Relaxed structures from a DFT study of interstitial Na at the perfect screw dislocation in Ge (Fd-3m)

They can include metastable forms and reference structures, such as a clean host or a free molecule. Learned potentials proposed many of the starting structures, and made any amorphous part.

The defect in the dipole's cell (Ge576Na, charge +1), relaxed in r2SCAN:
577
Lattice="21.2816 -19.7002 2.0054 20.7081 19.7002 -2.014 0 0 16.0607" pbc="T T T"
Ge 30.168 10.256 -1.003
Ge 27.835 9.484 -0.773
Ge 13.868 6.9 -0.657
Ge 13.873 9.358 -0.721
Ge 25.517 6.197 -0.56
Ge 16.19 10.199 -0.58
Ge 23.174 10.286 -0.565
Ge 25.486 13.591 -0.606
Ge 18.554 6.136 -0.486
Ge 20.867 6.982 -0.476
Ge 20.857 9.441 -0.521
Ge 16.191 12.659 -0.546
Ge 23.167 12.748 -0.513
Ge 18.504 13.502 -0.47
Ge 18.585 3.679 -0.341
Ge 18.482 15.961 -0.334
Ge 20.786 16.82 -0.313
Ge 20.725 19.275 -0.056
Ge 14.19 -0.474 0.049
Ge 16.447 0.379 -0.032
Ge 40.824 0.399 -0.001
Ge 5.841 0.472 0.083
Ge 30.064 0.544 0.285
Ge 33.699 2.845 0.331
Ge 36.114 3.668 0.341
Ge 25.746 -3.665 0.411
Ge 14.115 -2.938 0.373
Ge 5.72 2.92 0.371
Ge 28.064 -2.82 0.556
Ge 8.052 3.669 0.628
Ge 11.825 -6.293 0.746
Ge 11.835 -3.874 0.668
Ge 8.048 6.148 0.732
Ge 30.456 -6.98 0.872
Ge 31.343 6.974 0.882
Ge 10.36 9.416 1.012
Ge 31.357 9.437 0.951
Ge 9.471 -6.983 1.084
Ge 10.363 6.949 1.092
Ge 32.77 -6.184 1.235
Ge 28.989 6.281 1.216
Ge 12.697 10.186 1.24
Ge 32.754 -3.706 1.34
Ge 28.974 3.861 1.294
Ge 26.674 10.291 1.287
Ge 26.674 12.759 1.348
Ge 7.064 -2.774 1.438
Ge 12.754 2.797 1.405
Ge 15.051 6.105 1.4
Ge 17.364 9.397 1.444
Ge 24.348 9.473 1.424
Ge 22.039 6.167 1.539
Ge 17.371 6.939 1.494
Ge 24.354 7.013 1.459
Ge 19.679 10.241 1.487
Ge 19.67 12.699 1.532
Ge 15.017 13.465 1.454
Ge 21.983 13.545 1.52
Ge 4.75 -3.641 1.563
Ge 35.11 -3.034 1.581
Ge 26.697 2.919 1.587
Ge 15.071 3.643 1.551
Ge 10.755 -0.567 1.673
Ge 19.758 2.856 1.703
Ge 22.063 3.708 1.678
Ge 21.952 16.002 1.664
Ge 34.977 -0.615 1.891
Ge 26.622 0.456 1.909
Ge 17.539 -0.454 2.036
Ge 24.366 -0.399 1.993
Ge 2.298 0.439 1.986
Ge 12.971 0.369 1.964
Ge 19.84 0.403 1.983
Ge 37.339 0.356 1.978
Ge 6.975 -0.34 2.114
Ge 20.077 -16.842 2.24
Ge 22.374 -15.979 2.285
Ge 22.233 -3.698 2.303
Ge 17.594 -2.91 2.278
Ge 24.538 -2.844 2.348
Ge 37.408 2.886 2.319
Ge 22.329 -13.521 2.428
Ge 19.956 -6.995 2.438
Ge 22.27 -6.154 2.449
Ge 15.286 -3.754 2.382
Na 34.945 2.016 2.429
Ge 4.552 3.741 2.385
Ge 17.67 -12.748 2.466
Ge 24.643 -12.683 2.508
Ge 17.653 -10.29 2.525
Ge 24.635 -10.223 2.543
Ge 19.972 -9.453 2.481
Ge 15.3 -6.211 2.522
Ge 15.347 -13.575 2.559
Ge 26.95 -6.927 2.621
Ge 10.625 -2.892 2.614
Ge 12.983 -9.493 2.734
Ge 26.952 -9.384 2.686
Ge 12.987 -7.043 2.74
Ge 29.295 -3.669 2.694
Ge 32.513 3.661 2.676
Ge 29.288 -6.14 2.817
Ge 9.203 3.006 2.762
Ge 32.541 6.125 2.813
Ge 30.08 0.597 2.929
Ge 9.104 0.597 3.047
Ge 30.171 10.269 3.017
Ge 33.981 -7.061 3.241
Ge 8.297 -6.128 3.163
Ge 30.173 3.005 3.222
Ge 11.55 6.112 3.171
Ge 8.315 -3.654 3.282
Ge 11.554 3.641 3.315
Ge 27.839 7.021 3.289
Ge 13.865 9.394 3.302
Ge 27.842 9.482 3.274
Ge 31.6 -2.924 3.379
Ge 13.874 6.928 3.366
Ge 16.192 10.205 3.437
Ge 23.171 10.277 3.448
Ge 25.483 13.578 3.396
Ge 18.546 6.128 3.526
Ge 25.518 6.201 3.463
Ge 20.861 6.975 3.534
Ge 20.854 9.434 3.491
Ge 16.186 12.661 3.474
Ge 23.165 12.737 3.498
Ge 18.498 13.511 3.548
Ge 36.293 -3.779 3.609
Ge 3.546 -2.838 3.631
Ge 16.262 2.816 3.618
Ge 25.534 3.744 3.591
Ge 38.595 -2.919 3.698
Ge 23.231 2.892 3.708
Ge 18.574 3.669 3.67
Ge 18.475 15.971 3.689
Ge 20.779 16.824 3.708
Ge 38.547 -0.46 3.944
Ge 27.953 -0.344 3.862
Ge 3.383 -0.394 3.984
Ge 21.001 -0.422 4.022
Ge 16.308 0.37 3.989
Ge 23.284 0.438 3.991
Ge 40.847 0.399 3.991
Ge 20.701 19.278 3.991
Ge 13.989 -0.49 4.098
Ge 33.885 0.239 4.135
Ge 5.64 0.459 4.065
Ge 23.531 -16.808 4.272
Ge 18.984 -15.98 4.301
Ge 18.762 -3.73 4.303
Ge 21.068 -2.877 4.279
Ge 21.17 -12.703 4.449
Ge 18.79 -6.188 4.439
Ge 25.738 -3.641 4.423
Ge 14.112 -2.938 4.387
Ge 31.653 -0.615 4.354
Ge 5.718 2.922 4.389
Ge 18.851 -13.529 4.458
Ge 25.812 -13.502 4.519
Ge 21.149 -10.246 4.493
Ge 23.468 -9.41 4.536
Ge 16.475 -7.026 4.517
Ge 23.454 -6.95 4.484
Ge 28.054 -2.779 4.541
Ge 36.084 3.675 4.469
Ge 14.165 -12.781 4.623
Ge 16.481 -9.485 4.551
Ge 25.773 -6.108 4.582
Ge 11.779 -3.686 4.643
Ge 28.132 -12.688 4.695
Ge 14.164 -10.325 4.691
Ge 28.13 -10.232 4.71
Ge 11.78 -6.165 4.748
Ge 33.678 2.798 4.677
Ge 7.996 3.859 4.684
Ge 8.003 6.278 4.763
Ge 30.464 -6.992 4.896
Ge 31.346 6.963 4.887
Ge 30.459 -9.452 4.968
Ge 10.365 9.425 5.029
Ge 31.352 9.428 4.963
Ge 9.465 -6.964 5.11
Ge 10.358 6.964 5.101
Ge 32.821 -6.311 5.237
Ge 29.035 6.154 5.248
Ge 32.828 -3.892 5.323
Ge 12.695 10.203 5.287
Ge 26.656 10.316 5.3
Ge 7.075 -2.816 5.418
Ge 29.028 3.675 5.355
Ge 15.051 6.088 5.413
Ge 24.342 9.472 5.441
Ge 26.657 12.772 5.367
Ge 12.765 2.759 5.452
Ge 17.371 6.932 5.51
Ge 24.344 7.012 5.475
Ge 17.365 9.393 5.459
Ge 19.682 10.239 5.5
Ge 19.675 12.699 5.543
Ge 15.019 13.465 5.481
Ge 21.991 13.548 5.531
Ge 4.756 -3.662 5.563
Ge 35.114 -2.975 5.621
Ge 26.699 2.919 5.607
Ge 15.08 3.621 5.57
Ge 22.031 6.171 5.552
Ge 9.073 0.55 5.687
Ge 19.751 2.857 5.713
Ge 22.055 3.713 5.689
Ge 21.963 16.009 5.674
Ge 26.826 0.471 5.895
Ge 17.534 -0.457 6.001
Ge 35.198 -0.522 5.997
Ge 6.858 -0.388 5.978
Ge 24.507 -0.391 6.004
Ge 19.816 0.402 5.97
Ge 37.444 0.373 6.01
Ge 12.854 0.324 6.127
Ge 2.293 0.436 6.055
Ge 20.074 -16.848 6.297
Ge 22.374 -15.99 6.309
Ge 22.244 -3.688 6.323
Ge 17.586 -2.911 6.284
Ge 22.335 -13.53 6.446
Ge 15.281 -3.759 6.401
Ge 24.556 -2.836 6.376
Ge 37.292 2.816 6.377
Ge 4.551 3.742 6.4
Ge 17.665 -12.747 6.498
Ge 24.649 -12.689 6.524
Ge 17.654 -10.287 6.544
Ge 19.973 -9.449 6.502
Ge 19.96 -6.991 6.458
Ge 15.3 -6.217 6.529
Ge 22.277 -6.147 6.468
Ge 15.338 -13.57 6.602
Ge 24.635 -10.231 6.559
Ge 26.948 -6.953 6.629
Ge 9.205 2.873 6.629
Ge 12.977 -9.492 6.719
Ge 26.961 -9.418 6.694
Ge 12.977 -7.033 6.704
Ge 29.263 -3.667 6.68
Ge 29.272 -6.137 6.825
Ge 10.626 -3.02 6.776
Ge 32.466 3.674 6.774
Ge 32.517 6.145 6.839
Ge 31.696 -0.632 6.988
Ge 30.167 10.258 7.028
Ge 10.726 -0.612 7.061
Ge 8.276 -6.124 7.188
Ge 31.616 -3.044 7.246
Ge 11.531 6.106 7.179
Ge 33.977 -7.041 7.31
Ge 8.276 -3.655 7.33
Ge 11.514 3.633 7.298
Ge 27.827 7.034 7.254
Ge 13.874 9.356 7.31
Ge 27.834 9.484 7.258
Ge 30.166 2.871 7.392
Ge 13.869 6.899 7.373
Ge 25.487 13.591 7.423
Ge 18.554 6.135 7.543
Ge 25.517 6.196 7.47
Ge 20.857 9.441 7.509
Ge 16.192 10.196 7.452
Ge 23.174 10.286 7.464
Ge 16.192 12.655 7.489
Ge 23.167 12.747 7.516
Ge 36.288 -3.782 7.621
Ge 3.568 -2.842 7.636
Ge 16.28 2.824 7.644
Ge 25.527 3.739 7.611
Ge 20.867 6.981 7.553
Ge 18.504 13.503 7.561
Ge 38.586 -2.916 7.724
Ge 23.221 2.891 7.714
Ge 18.585 3.678 7.688
Ge 18.482 15.962 7.697
Ge 20.786 16.82 7.717
Ge 33.833 0.31 7.908
Ge 38.535 -0.462 8.006
Ge 3.524 -0.393 8.006
Ge 20.977 -0.422 8.01
Ge 27.84 -0.391 8.032
Ge 16.447 0.379 7.998
Ge 23.277 0.435 7.956
Ge 40.817 0.403 8.033
Ge 20.723 19.275 7.973
Ge 14.19 -0.474 8.079
Ge 5.842 0.472 8.113
Ge 23.529 -16.806 8.304
Ge 18.884 -16.017 8.329
Ge 18.754 -3.725 8.314
Ge 21.06 -2.875 8.29
Ge 30.051 0.549 8.344
Ge 25.747 -3.665 8.443
Ge 14.115 -2.938 8.403
Ge 5.722 2.92 8.402
Ge 36.074 3.63 8.432
Ge 18.847 -13.56 8.474
Ge 25.814 -13.5 8.545
Ge 21.16 -12.717 8.461
Ge 21.146 -10.259 8.506
Ge 23.463 -9.419 8.55
Ge 16.465 -7.026 8.534
Ge 23.451 -6.96 8.5
Ge 18.781 -6.184 8.454
Ge 16.474 -9.485 8.568
Ge 25.771 -6.126 8.595
Ge 28.065 -2.818 8.59
Ge 33.762 2.752 8.561
Ge 14.147 -12.761 8.652
Ge 14.145 -10.295 8.708
Ge 11.835 -3.874 8.697
Ge 8.054 3.67 8.659
Ge 28.127 -12.665 8.763
Ge 28.127 -10.212 8.756
Ge 11.824 -6.293 8.776
Ge 8.049 6.149 8.762
Ge 30.462 -6.974 8.904
Ge 31.34 6.987 8.917
Ge 30.464 -9.441 8.984
Ge 10.361 9.417 9.043
Ge 31.353 9.446 8.985
Ge 9.47 -6.982 9.114
Ge 10.363 6.95 9.122
Ge 28.988 6.284 9.248
Ge 32.777 -6.178 9.267
Ge 28.968 3.864 9.334
Ge 12.698 10.187 9.27
Ge 26.673 10.293 9.317
Ge 32.777 -3.7 9.376
Ge 12.755 2.797 9.434
Ge 15.052 6.104 9.43
Ge 26.673 12.761 9.378
Ge 7.064 -2.773 9.467
Ge 17.372 6.936 9.524
Ge 24.352 7.014 9.488
Ge 17.366 9.393 9.475
Ge 24.347 9.473 9.454
Ge 19.68 10.24 9.516
Ge 15.015 13.475 9.481
Ge 21.984 13.544 9.549
Ge 4.751 -3.642 9.592
Ge 35.109 -2.948 9.625
Ge 26.693 2.92 9.622
Ge 15.072 3.643 9.581
Ge 22.038 6.168 9.569
Ge 19.672 12.698 9.561
Ge 10.755 -0.567 9.702
Ge 19.756 2.856 9.732
Ge 22.06 3.708 9.707
Ge 21.953 16.001 9.693
Ge 34.987 -0.5 9.927
Ge 26.623 0.455 9.946
Ge 24.366 -0.4 10.026
Ge 2.296 0.439 10.015
Ge 12.971 0.369 9.993
Ge 19.839 0.402 10.013
Ge 37.304 0.372 10.015
Ge 17.539 -0.454 10.067
Ge 6.976 -0.34 10.143
Ge 20.051 -16.841 10.302
Ge 22.355 -15.983 10.325
Ge 22.232 -3.7 10.334
Ge 17.593 -2.91 10.308
Ge 15.286 -3.753 10.413
Ge 24.537 -2.845 10.379
Ge 37.264 2.821 10.379
Ge 4.552 3.741 10.414
Ge 22.326 -13.525 10.462
Ge 17.659 -12.762 10.505
Ge 24.64 -12.684 10.539
Ge 19.967 -9.459 10.513
Ge 19.954 -7 10.469
Ge 22.268 -6.157 10.48
Ge 15.337 -13.602 10.599
Ge 17.648 -10.301 10.557
Ge 24.635 -10.223 10.574
Ge 15.3 -6.21 10.553
Ge 10.625 -2.891 10.643
Ge 26.952 -9.381 10.716
Ge 26.955 -6.923 10.652
Ge 29.307 -3.655 10.726
Ge 32.534 3.649 10.672
Ge 12.982 -9.489 10.767
Ge 12.986 -7.039 10.771
Ge 29.293 -6.129 10.847
Ge 9.206 3.006 10.792
Ge 32.542 6.119 10.833
Ge 30.086 0.596 10.975
Ge 30.166 10.28 11.046
Ge 9.105 0.597 11.077
Ge 8.296 -6.124 11.192
Ge 30.186 3.006 11.247
Ge 11.551 6.112 11.201
Ge 33.983 -7.061 11.271
Ge 8.314 -3.651 11.312
Ge 11.556 3.641 11.345
Ge 27.835 7.026 11.319
Ge 13.866 9.394 11.332
Ge 27.84 9.486 11.304
Ge 31.617 -2.897 11.399
Ge 13.874 6.929 11.396
Ge 25.483 13.578 11.426
Ge 25.515 6.203 11.493
Ge 20.854 9.434 11.522
Ge 16.193 10.204 11.465
Ge 23.171 10.278 11.478
Ge 16.186 12.661 11.496
Ge 23.165 12.737 11.528
Ge 36.287 -3.766 11.625
Ge 16.262 2.817 11.648
Ge 25.524 3.746 11.619
Ge 18.546 6.127 11.557
Ge 20.861 6.975 11.565
Ge 18.498 13.51 11.576
Ge 38.592 -2.917 11.725
Ge 3.547 -2.838 11.661
Ge 23.224 2.892 11.738
Ge 18.574 3.668 11.7
Ge 18.476 15.97 11.712
Ge 20.781 16.823 11.736
Ge 27.958 -0.345 11.898
Ge 38.541 -0.458 11.962
Ge 3.384 -0.394 12.012
Ge 16.308 0.371 12.019
Ge 23.281 0.438 12.022
Ge 40.842 0.401 12.017
Ge 20.702 19.277 12.013
Ge 13.989 -0.489 12.129
Ge 20.999 -0.423 12.053
Ge 33.962 0.36 12.054
Ge 5.641 0.459 12.094
Ge 23.532 -16.808 12.301
Ge 18.869 -16.025 12.341
Ge 18.762 -3.731 12.333
Ge 21.067 -2.877 12.309
Ge 31.744 -0.572 12.337
Ge 14.112 -2.937 12.417
Ge 5.721 2.922 12.416
Ge 36.074 3.654 12.443
Ge 18.837 -13.565 12.488
Ge 25.812 -13.502 12.549
Ge 21.154 -12.719 12.479
Ge 21.142 -10.258 12.523
Ge 16.474 -7.027 12.547
Ge 23.452 -6.954 12.513
Ge 18.789 -6.189 12.47
Ge 25.738 -3.643 12.453
Ge 16.479 -9.486 12.58
Ge 23.462 -9.416 12.566
Ge 25.772 -6.11 12.612
Ge 28.055 -2.78 12.572
Ge 33.757 2.799 12.557
Ge 14.163 -12.78 12.653
Ge 28.132 -12.687 12.725
Ge 14.163 -10.325 12.721
Ge 28.131 -10.23 12.74
Ge 11.778 -3.684 12.674
Ge 7.998 3.859 12.713
Ge 11.779 -6.162 12.778
Ge 8.004 6.279 12.793
Ge 30.466 -6.989 12.924
Ge 31.343 6.974 12.901
Ge 30.459 -9.45 12.997
Ge 31.349 9.436 12.986
Ge 9.462 -6.957 13.14
Ge 10.359 6.965 13.13
Ge 10.365 9.425 13.058
Ge 32.821 -6.303 13.262
Ge 32.829 -3.884 13.342
Ge 29.034 6.159 13.274
Ge 12.694 10.206 13.316
Ge 26.655 10.318 13.331
Ge 7.075 -2.816 13.449
Ge 29.015 3.679 13.369
Ge 15.051 6.088 13.443
Ge 26.656 12.773 13.398
Ge 12.765 2.759 13.482
Ge 17.371 6.933 13.541
Ge 24.343 7.014 13.506
Ge 17.365 9.394 13.488
Ge 24.341 9.473 13.472
Ge 19.682 10.239 13.53
Ge 15.019 13.464 13.5
Ge 4.757 -3.662 13.593
Ge 35.109 -2.947 13.631
Ge 26.689 2.921 13.631
Ge 15.081 3.621 13.601
Ge 22.03 6.171 13.583
Ge 19.675 12.7 13.572
Ge 21.991 13.548 13.561
Ge 9.074 0.55 13.717
Ge 19.749 2.857 13.744
Ge 22.052 3.714 13.72
Ge 21.964 16.008 13.704
Ge 26.823 0.473 13.924
Ge 17.532 -0.457 14.031
Ge 35.189 -0.485 13.964
Ge 6.858 -0.388 14.008
Ge 24.506 -0.391 14.034
Ge 19.814 0.402 14.001
Ge 37.446 0.373 14.03
Ge 2.294 0.436 14.083
Ge 12.854 0.325 14.158
Ge 20.062 -16.845 14.301
Ge 22.365 -15.992 14.33
Ge 17.585 -2.911 14.314
Ge 15.281 -3.759 14.431
Ge 22.244 -3.689 14.353
Ge 24.555 -2.837 14.405
Ge 37.304 2.822 14.357
Ge 4.553 3.741 14.425
Ge 22.333 -13.532 14.472
Ge 17.662 -12.75 14.52
Ge 19.971 -9.451 14.53
Ge 19.96 -6.992 14.488
Ge 22.276 -6.148 14.497
Ge 15.343 -13.586 14.62
Ge 24.647 -12.69 14.553
Ge 17.652 -10.29 14.573
Ge 24.635 -10.232 14.588
Ge 15.299 -6.216 14.558
Ge 32.418 3.688 14.6
Ge 12.975 -9.489 14.746
Ge 26.96 -9.418 14.723
Ge 12.977 -7.03 14.733
Ge 26.949 -6.952 14.659
Ge 29.266 -3.664 14.709
Ge 9.205 2.873 14.659
Ge 10.626 -3.019 14.808
Ge 32.516 6.151 14.846
Ge 29.272 -6.136 14.853
Ge 31.719 -0.618 14.974
Ge 10.726 -0.611 15.093
Ge 8.276 -6.122 15.22
Ge 11.53 6.107 15.209
Ge 33.974 -7.037 15.336
Ge 31.618 -3.029 15.262
Ge 11.514 3.633 15.329
Ge 27.828 7.034 15.283
Ge 8.275 -3.654 15.362
Ge 30.159 2.868 15.396
Ge 36.292 -3.783 15.616
Ge 25.525 3.74 15.639
Ge 38.59 -2.922 15.749
Ge 3.568 -2.842 15.667
Ge 16.281 2.825 15.675
Ge 23.22 2.892 15.744
Ge 33.848 0.322 15.91
Ge 38.543 -0.468 16.017
Ge 3.524 -0.393 16.035
Ge 20.975 -0.422 16.039
Ge 23.275 0.436 15.985
Ge 27.843 -0.39 16.058
Ge 23.532 -16.806 16.321
Ge 18.894 -16.012 16.34
Ge 18.754 -3.725 16.344
Ge 21.06 -2.875 16.32
Ge 18.85 -13.556 16.495
Ge 21.163 -12.715 16.487
Ge 21.147 -10.257 16.535
Ge 23.451 -6.959 16.529
Ge 18.781 -6.184 16.483
Ge 25.814 -13.501 16.573
Ge 16.474 -9.484 16.595
Ge 23.464 -9.418 16.579
Ge 16.465 -7.025 16.563
Ge 25.771 -6.127 16.624
Ge 14.15 -12.762 16.664
Ge 14.144 -10.295 16.732
Ge 28.127 -12.667 16.792
Ge 28.126 -10.214 16.786
Ge 30.462 -9.446 17.013
